Computed values

| formula | space group | case | method | remark | result |
|---|---|---|---|---|---|
| Fe₂Co₃Pt₄ | C2/m | - | EV93 | - | net spin moment 1.4 μ_B/atom |
| Pd6NiAg | P4/mmm | - | DFT-HSE06 | doubtful: the cells may be in different spin or electronic states, so their differences needn't come from the stated change | mean density of states in a window of roughly ±0.4 eV centred on EF 0.459 states/eV per atom; spin polarization around the Fermi energy -51.22 %; maximum atom-resolved spin moment 1.437 Bohr magnetons |
| ThAu2In | Fm-3m | - | DFT-PBEsol | doubtful | mean density of states in a window of roughly ±0.2 eV centred on EF 0.439 states/eV per atom; Fermi-surface average of vF 8.357 10⁵ m/s |
| double perovskite Sr₂GdNbO₆ | - | - | DFT-PBEsol | - | lattice constant a 5.789 Å; length of lattice vector b 5.906 Å; c 10.05 Å; angle β between the conventional lattice vectors a and c 124.9 deg |
| Co₄Ni₃(110) slab | Immm | 8.0-Å-thick slab | DFT-r2SCAN | - | E_surf 2.3 J m-2 |
| SrCO3 | Ama2 | - | DFT-r2SCAN | - | lattice constant a 8.934 Å; length of lattice vector b 6.679 Å; c 4.701 Å |
| Sc2Pd2Sn | R-3m | (0001) surface, 14.7 Å film | r²SCAN+SOC | - | mean density of states in a window of roughly ±0.2 eV centred on EF 0.576 states/eV per atom |
| CdP₂ (cadmium diphosphide) | Pna2₁ | point defect Sn_P (site 2 of 2), sublattice concentration 1/16 | DFT (LDA) | - | substitutional energy 1.3 eV |
| Ta₃Nb₂VC₆(010) slab | C2/m | 4.7-Å-thick slab | BEEF-vdW | - | workfunction 4.3 eV |
| Zr2CoGe | P21/m | (010) surface, 11.2 Å film | DFT-r2SCAN | - | E_surf 1.9 J m-2 |
| HfSTe | P21/m | neutral Hf vacancy, 24-atom cell, from the pure elements | r²SCAN+D3(BJ) | - | E_f 5.2 eV |
| NbCoAl | I4mm | - | DFT-r2SCAN | - | mean density of states in a window of roughly ±0.4 eV centred on EF 0.638 states/eV per atom; spin polarization around the Fermi energy -16.92 %; maximum atom-resolved spin moment 1.238 Bohr magnetons |
| RbScO₂ | - | (110) thin film, ≈10-Å-thick layer with the outermost Rb substituted by K, indices in the ordered crystal's lattice basis | DFT-HSE06 | - | IP 5.4 eV |
| LaFeSi₃ | I4mm | - | PBEsol+DMFT | - | largest local d moment surviving at long times in the paramagnet 0.162 Bohr magnetons; largest instantaneous d-shell magnetic moment 1.653 Bohr magnetons; quasiparticle mass renormalization 1.203 |
| Rh3Ni3Cu2Al8 | P4/mmm | neutral Rh-on-Al antisite (14-fold site), 32-atom cell | vdW-DF2 | - | mean density of states in a window of roughly ±0.4 eV centred on EF 0.427 states/eV per atom |
| Na5CuO2Te | P4/mmm | neutral Cu interstitial, 36-atom cell, from the pure elements | DFT-PBEsol | - | E_f 2.4 eV |